Computed values

Cu₂InGaO₄ (copper indium gallium oxide) in P-3m1 by PBEsol -> mean atomic volume 12.4 Å^3/atom